Formula & Symmetry & Case & Theory & Remark & Result \\
\hline
scheelite-type yttrium orthovanadate & I4$_1$/a & O$_{\mathrm{i}}$ & hybrid DFT (HSE06) & - & (+/2+) double donor level above the valence band 0.80 eV; (+/2+) double donor level below the conduction band 3.60 eV; (0/+) donor level above the valence band 1.13 eV; (0/+) donor level below the conduction band 3.27 eV; (2-/0) transition level above the valence band 2.96 eV; (2-/0) transition level below the conduction band 1.44 eV \\
monoclinic ZrO2 & P21/c & Al on Zr's site next to Ta on Zr's site & DFT (r2SCAN) & the host may rearrange around Al_Zr–Ta_Zr(+2) & (+/2+) double donor level above the valence band -0.17 eV \\
MgO & Fm-3m & vacancy of O next to a vacancy of O & hybrid DFT (HSE06) & - & (0/+) donor level above the valence band 4.04 eV; (0/+) donor level below the conduction band 2.50 eV \\
Sc6MoO12 & R-3 & Mg on Sc's site & hybrid DFT (HSE06) & - & (+/2+) double donor level above the valence band 0.89 eV; (+/2+) double donor level below the conduction band 2.91 eV; (-/+) transition level above the valence band 1.14 eV; (-/+) transition level below the conduction band 2.65 eV \\
GeSeS & P2$_1$/c & H$_{\mathrm{i}}$ & DD-RSH-CAM & - & (-/+) transition level above the valence band 2.26 eV; (-/+) transition level below the conduction band 0.93 eV \\
yttrium bismuth selenide YBiSe$_3$ & P2$_1$/m & H$_{\mathrm{i}}$ & r²SCAN+rVV10 with HSE06 band edges & - & (-/+) transition level above the valence band 1.25 eV; (-/+) transition level below the conduction band 0.67 eV \\
zinc-blende Si$_{0.5}$Ge$_{0.5}$ & - & As$_{\mathrm{Si}}$–F$_{\mathrm{i}}$ complex, ordered arrangement of the alloy atoms & hybrid DFT (HSE06) & As_Si–F_i(+2) can rearrange into a lower defect & (0/2+) transition level above the valence band 0.03 eV; (0/2+) transition level below the conduction band 1.06 eV \\
Ca2Al2O5 & Fmmm & Ca vacancy & r²SCAN with HSE06 band edges & further charges may be stable & (2-/-) double acceptor level above the valence band 1.40 eV; (2-/-) double acceptor level below the conduction band 3.76 eV \\
potassium silver sulfide K$_2$Ag$_4$S$_3$ & C2/m & Fe$_{\mathrm{Ag}}$, 4i position, fractional coordinates 0.49, 0, 0.62 & hybrid DFT (HSE06) & further charges may be stable & (+/2+) double donor level above the valence band 0.11 eV; (+/2+) double donor level below the conduction band 0.76 eV \\
wurtzite indium arsenide & P6$_3$mc & Sn$_{\mathrm{In}}$ & r²SCAN+rVV10 with HSE06 band edges & - & (0/+) donor level above the valence band 0.46 eV; (0/+) donor level below the conduction band 0.00 eV \\
Ge4Se3S & P-1 & Cr on Ge's site, site 2i at 0.24 0.62 0.62 & r²SCAN+rVV10 with HSE06 band edges & - & (0/+) donor level above the valence band 0.24 eV; (0/+) donor level below the conduction band 1.21 eV; (-/0) acceptor level above the valence band 1.14 eV; (-/0) acceptor level below the conduction band 0.31 eV \\
Al$_5$As$_3$S$_3$ & Pmm2 & V$_{\mathrm{Al}}$, crystallographic site 1a located at 0, 0, 0 & hybrid DFT (HSE06) & further charges may be stable & (-/+) transition level above the valence band 0.90 eV; (-/+) transition level below the conduction band 1.41 eV; (2-/-) double acceptor level above the valence band 1.07 eV; (2-/-) double acceptor level below the conduction band 1.23 eV; (3-/2-) triple acceptor level above the valence band 1.74 eV; (3-/2-) triple acceptor level below the conduction band 0.57 eV \\
cubic aluminum nitride & F-43m & Si$_{\mathrm{N}}$ & hybrid DFT (HSE06) & further charges may be stable & (-/0) acceptor level above the valence band 3.07 eV; (-/0) acceptor level below the conduction band 1.49 eV \\
calcium aluminum nitride Ca$_3$AlN$_3$ & P2$_1$/c & H$_{\mathrm{i}}$ & r²SCAN with HSE06 band edges & further charges may be stable & (-/+) transition level above the valence band 2.43 eV; (-/+) transition level below the conduction band 1.21 eV \\
PtI3 & C2/c & Te on I's site, site 8f at 0.14 0.1 0.12 & r²SCAN+rVV10 with HSE06 band edges & - & (0/+) donor level above the valence band 0.23 eV; (0/+) donor level below the conduction band 0.77 eV; (-/0) acceptor level above the valence band 0.83 eV; (-/0) acceptor level below the conduction band 0.17 eV \\
scheelite-type strontium molybdate & I4$_1$/a & N$_{\mathrm{O}}$ & r²SCAN with HSE06 band edges & further charges may be stable & (2+/3+) triple donor level above the valence band 1.38 eV; (2+/3+) triple donor level below the conduction band 3.87 eV; (+/2+) double donor level above the valence band 1.71 eV; (+/2+) double donor level below the conduction band 3.53 eV; (0/+) donor level above the valence band 1.71 eV; (0/+) donor level below the conduction band 3.53 eV \\
hexagonal lanthana & - & Sr$_{\mathrm{La}}$–V$_{\mathrm{La}}$ complex & hybrid DFT (HSE06) & the host may rearrange around Sr_La–v_La(0); the host may rearrange around Sr_La–v_La(-2) & (2-/0) transition level above the valence band 1.28 eV; (2-/0) transition level below the conduction band 4.03 eV \\
2H-CuAlO2 & P63/mmc & O vacancy & r²SCAN with HSE06 band edges & further charges may be stable & (+/2+) double donor level above the valence band 0.53 eV; (+/2+) double donor level below the conduction band 2.97 eV; (0/+) donor level above the valence band 1.10 eV; (0/+) donor level below the conduction band 2.40 eV \\
SrBiO3 & C2/c & interstitial H & r²SCAN with HSE06 band edges & further charges may be stable & (-/+) transition level above the valence band 1.09 eV; (-/+) transition level below the conduction band 0.30 eV \\
2H-molybdenum disulphide & - & F$_{\mathrm{S}}$–Ta$_{\mathrm{Mo}}$ complex & hybrid DFT (HSE06) & - & (-/0) acceptor level above the valence band 1.03 eV; (-/0) acceptor level below the conduction band 0.41 eV \\
strontium tin oxide Sr$_6$SnO$_8$ & Fm-3m & Sn$_{\mathrm{Sr}}$ & hybrid DFT (HSE06) & further charges may be stable & (0/2+) transition level above the valence band 2.57 eV; (0/2+) transition level below the conduction band 1.39 eV \\
barium zinc tin sulfide BaZnSnS$_4$ & Fdd2 & V$_{\mathrm{Ba}}$, crystallographic site 8a located at 0, 0, 0.5 & r²SCAN+rVV10 with HSE06 band edges & further charges may be stable & (2-/0) transition level above the valence band 1.14 eV; (2-/0) transition level below the conduction band 2.27 eV \\
alpha-quartz SiO2 & P3221 & As on Si's site next to Mg on Si's site & hybrid DFT (HSE06) & - & (-/0) acceptor level above the valence band 2.12 eV; (-/0) acceptor level below the conduction band 5.66 eV \\
barium metasilicate & P2$_1$2$_1$2$_1$ & V$_{\mathrm{Si}}$ & hybrid DFT (HSE06) & - & (+/2+) double donor level above the valence band 1.11 eV; (+/2+) double donor level below the conduction band 5.28 eV; (0/+) donor level above the valence band 1.99 eV; (0/+) donor level below the conduction band 4.40 eV; (-/0) acceptor level above the valence band 2.08 eV; (-/0) acceptor level below the conduction band 4.31 eV \\